Simulation summary

compound  case  theory  remark  result
Pt(CH₃)(cod)* → Pt(CH₃)* + cod* step on the (111) facet of Pt  cod: 1,5-cyclooctadiene  RPBE//rev-vdW-DF2  this method puts whole depositions too far uphill  reaction energy with each species adsorbed separately 0.20 eV
H loss from cyclo[CH₂CH₂CH₂CH₂CH₂CH]* to the surface, giving cyclo[CH₂CH₂CH₂CH₂CHCH]* + H*, on Si/Ti-terminated Ti₅Si₃(0001)  -  r2SCAN+rVV10//rev-vdW-DF2  not checked against measurements; run without spin, with rev-vdW-DF2's change with spin added; the program warned about an electronic state  reaction energy with each species adsorbed separately -0.69 eV
hydroxylated bixbyite In₂O₃ (111) bearing 3.4 bridging OH/nm²  reaction O-H* + SiH2Cl2 → O-SiH2Cl* + HCl (first ligand exchange), computational cell spanning 1.78 nm^2  RPBE//r2SCAN+rVV10  not checked against measurements  ΔE_rxn (separated reactants → separated products, best site found) -0.09 eV
clean Ge(111)-2×2 with adatoms  reaction PH2C(CH3)3(g) → PH2* + C(CH3)3* (dissociative adsorption; PH2 goes to the Ge rest atom and C(CH3)3 to the Ge adatom) at an adatom and the nearest rest atom (bare Ge and bare Ge), 1.66 nm² cell  HSE06-D3(BJ)//r2SCAN+rVV10  not checked against measurements; other bonds change too  reaction energy relative to the separated reactants -1.46 eV
NiCl₂* + H* → NiCl* + HCl* on Al-terminated Ni₂Al₃(101̄1)  -  rev-vdW-DF2  this method puts whole depositions too far uphill  reaction energy with each species adsorbed separately 1.97 eV
cyclo[C(CH₂CH₃)(O)CHCCHCH]* + O* → cyclo[C(CH₂CH₃)(O)CHCCCH]* + OH* on Ir(100)  -  rev-vdW-DF2  not checked against measurements  reaction energy with each species adsorbed separately -0.11 eV
decomposition of HCN* to CN* + H* on the Al/Co termination of CoAl(110) in the presence of preadsorbed aluminum (14.3 atoms/nm²)  periodic surface cell of 0.91 square nanometres  RPBE//rev-vdW-DF2  not checked against measurements  reaction energy with each species adsorbed separately -0.45 eV
CH₂NH₂* → CH₂NH* + H* on Al/Ru-terminated RuAl(110)  -  optB88-vdW//rev-vdW-DF2  not checked against measurements  reaction energy with each species adsorbed separately -0.36 eV
reaction ZrCp2Cl2* → ZrCpCl2* + (Cp)* on Al-terminated D023-ZrAl3(110)  -  rev-vdW-DF2  this method puts whole depositions too far uphill  reaction energy with each species adsorbed separately -0.59 eV
bare AlAs (110) surface  reaction GaCl3(g) → GaCl2* + Cl* (dissociative adsorption; GaCl2 goes to the As atom and Cl to the Al atom) at two bonded surface atoms (bare Al and bare As), computational cell spanning 1.36 nm^2  HSE06-D3(BJ)//r2SCAN+rVV10  not checked against measurements; other bonds change too  reaction energy relative to the separated reactants -2.49 eV
α-cristobalite SiO₂(101) with a single-silanol density of 4.9 nm⁻²  reaction O-GaEt(OH)* + H2O → O-Ga(OH)2* + C2H6 (co-reactant's ligand exchange; following O-H* + GaEt3 → O-GaEt2* + C2H6 and then O-GaEt2* + H2O → O-GaEt(OH)* + C2H6; the grafted Ga is bonded to one O and one OH of the surface), computational cell spanning 1.63 nm^2  RPBE//r2SCAN+rVV10  not checked against measurements  E(separated products) − E(separated reactants) -0.29 eV; ΔE_rxn (separated reactants → separated products, best site found) -0.62 eV; energy of the adsorbed products relative to the separated reactants, prior to desorption -0.15 eV; desorption energy of the gas-phase product -0.14 eV
reaction SiH3Cl* → SiH3* + Cl* on Si-terminated IrSi(011) (axes b < a < c) precovered with 2.5 CH2CHCH2 per nm²  periodic surface cell of 1.57 square nanometres  r2SCAN+rVV10//rev-vdW-DF2  not checked against measurements  reaction energy with each species adsorbed separately -1.62 eV
TiN(111), with a full layer of NH in the places of the next N  reaction N-TiCl3* + NH2 → N-TiCl2(NH2)* + Cl (ligand's substitution by a radical; following N-H* + TiCl4 → N-TiCl3* + HCl; the grafted Ti is bonded to one N and two NH of the surface), 0.93 nm² cell  RPBE//r2SCAN+rVV10  not checked against measurements  energy of reaction between isolated reactants and isolated products 0.64 eV
CH₃OH* → CH₃O* + H* on Mo(110) precovered with 12.5 CO/nm²  periodic surface cell of 1.12 square nanometres  optB88-vdW//rev-vdW-DF2  not checked against measurements  reaction energy with each species adsorbed separately -0.82 eV
H₂* dissociation to 2 H* on tetragonal-phase WSi₂(112) (Si-terminated, 7.2 F/nm² precoverage)  periodic surface cell of 1.24 square nanometres  rev-vdW-DF2  not checked against measurements; the surface itself rearranges; may include a further rebuilding of the surface  reaction energy with each species adsorbed separately -0.50 eV
F-terminated m-ZrO₂(1̄11) (18.0 F nm⁻²)  ligand transfer F* + SnCl4 → Cl* + SnFCl3, which hands Cl to a top Zr atom (originally bonded to 5 F and 3 O), in-plane supercell area: 1.33 nm2  RPBE//r2SCAN+rVV10  not checked against measurements; the ligand ends on another atom; the starting site has a lower form; the surface is metastable, as it has a lower form  E_rxn, isolated reactants to isolated products 0.74 eV; product desorption energy -1.18 eV
a-Nb₂O₅  reaction Nb-O + HF → Nb-F + H-O of one molecule with one Nb-O bond, attack on Nb bonded to 5 O, cleaving one 1.88 Å bond to O that bridges 2 Nb at 99°, site chosen for low product energy  r2SCAN+rVV10  this method missed its lab check on reaction energies; a learned potential made the glass; other bonds change too; the search is unsure in glasses with a metal; the molecule splits at another bond first; the attacked bond doesn't fully break  energy change on reaction, starting from the free gas and the gas-free glass (negative when favoured) -1.71 eV
decomposition CHCHCHC* → C₂H₂* + CHC* on Si/Ti-terminated C54-structured TiSi₂(131) (axes a < b < c)  -  RPBE//rev-vdW-DF2  not checked against measurements  reaction energy with each species adsorbed separately 0.50 eV
SiH₂Cl₂* dissociation into SiHCl₂* and H* on Si-terminated Mo₃Si(110) with 8.9 preadsorbed Cl atoms per nm²  periodic surface cell of 1.35 square nanometres  r2SCAN+rVV10//rev-vdW-DF2  not checked against measurements; it may split as it lands; the layer rearranges into a higher form than its reference, and a lower one may exist  reaction energy with each species adsorbed separately 0.80 eV
amorphous GeSe2  reaction Ge-Se + HBr → Ge-Br + H-Se of one molecule with one Ge-Se bond, mean over 3 typical bonds  r2SCAN+rVV10  this method missed its lab check on reaction energies; a learned potential made the glass; at some sites the attacked bond doesn't fully break  energy change on reaction, starting from the free gas and the gas-free glass (negative when favoured) 0.36 eV
dissociation of adsorbed H₂O into OH* and H* on Al-terminated NiAl(100)  -  RPBE//rev-vdW-DF2  not checked against measurements  reaction energy with each species adsorbed separately -1.42 eV
amorphous LaAlO3  reaction Al-O + HF → Al-F + H-O of one molecule with one Al-O bond, at one 1.78 Å bond picked for a low transition state, with the attacked Al bonded to 4 O, and the leaving O to 3 Al and 1 La at angles of 91°, 92° and 175° to the bond  PBE0-D3(BJ) on r2SCAN+rVV10 geometries  the same calculation in r2SCAN+rVV10 missed its lab check on reaction energies; a learned potential made the glass; other bonds change too; the search is unsure in glasses with a metal; the molecule falls apart with no barrier; the attacked bond doesn't fully break  energy change on reaction, starting from the free gas and the gas-free glass (negative when favoured) -1.54 eV
reaction Al(CH3CH(CH2)CH3)Cl* → AlCl* + CH3CH(CH2)CH3* on Al/Cu-terminated η2-CuAl(001) (axes b < c < a)  -  rev-vdW-DF2  this method puts whole depositions too far uphill  reaction energy with each species adsorbed separately -0.01 eV
reaction AlCpI2* → AlI2* + (Cp)* on Al/Cu-terminated θ-CuAl2(101)  -  optB88-vdW//rev-vdW-DF2  this method puts whole depositions too far uphill  reaction energy with each species adsorbed separately 0.27 eV
the reaction cyclo[CH(O)CH2CH2CHCHCH2CH2CH]* → cyclo[CCH(O)CH2CH2CHCHCH2CH2]* + H* on Rh(100)  -  optB88-vdW//rev-vdW-DF2  not checked against measurements  reaction energy with each species adsorbed separately -0.65 eV
α-AlF₃(011̄2) at its fivefold-coordinated site  ligand transfer F* + Ga(NMe2)3 → NMe2* + GaF(NMe2)2, which hands NMe2 to a top Al atom (originally bonded to 5 F), in-plane supercell area: 1.92 nm2  RPBE//r2SCAN+rVV10  not checked against measurements; other bonds change too  E_rxn, isolated reactants to isolated products 1.02 eV; product desorption energy 0.15 eV
reaction [CH3][N]1[SiH2]2[N]([CH3])[C]12[CH3]* → cyclo[C(CH3)N(CH3)SiH2N(CH3)]* on Ni/Si-terminated NiSi(010) (axes b < a < c)  -  RPBE//rev-vdW-DF2  not checked against measurements; a bond is so stretched that an adsorbate may be little more than its pieces  reaction energy with each species adsorbed separately -0.25 eV
dissociation of adsorbed cyclo[CH(SiI)CHCHCHCH] into adsorbed Cp and SiI on the Si-terminated HfSi(210) surface (lattice parameters b < c < a)  -  rev-vdW-DF2  not checked against measurements  reaction energy with each species adsorbed separately -0.32 eV
In₀.₅Ga₀.₅As(110) at zero adsorbate coverage  etch step (*AsH)(*Br)2GaBr → the surface without it + GaBr3(g) (GaBr3 leaving; once the site has reacted with 3 HBr), in-plane supercell area: 1.46 nm2  r2SCAN+rVV10  not checked against measurements; the alloy is an ordered stand-in  reaction energy including product desorption 1.71 eV
amorphous Zn2SiO4  reaction Zn-O + H2 → Zn-H + H-O of one molecule with one Zn-O bond, lowest found in a search over such bonds  PBE0-D3(BJ) on r2SCAN+rVV10 geometries  the same calculation in r2SCAN+rVV10 missed its lab check on reaction energies; a learned potential made the glass; the search is unsure in glasses with a metal; reducing the cations instead may be far more favourable  energy change on reaction, starting from the free gas and the gas-free glass (negative when favoured) -0.66 eV
otherwise uncovered (110) surface of GaSb  reaction Cl* + H* → HCl(g) (recombinative desorption) at two bonded surface atoms (Ga-Cl and Sb-H), 1.58 nm² simulation cell  RPBE//r2SCAN+rVV10  not checked against measurements  ΔE_rxn (separated products) 0.59 eV; reaction energy ΔE before by-product desorption, products adsorbed 0.69 eV; desorption energy of the gaseous product -0.09 eV
HCOOH* → CHOH* + O* on Ru(101̄5) precovered with 5.9 C₂H₅/nm²  periodic surface cell of 1.35 square nanometres  r2SCAN+rVV10//rev-vdW-DF2  not checked against measurements; the layer rearranges into a higher form than its reference, and a lower one may exist; the layer rearranges into a lower form than its reference; the layer has a lower arrangement that the search missed; the search may have missed a lower arrangement of the layer  reaction energy with each species adsorbed separately -0.62 eV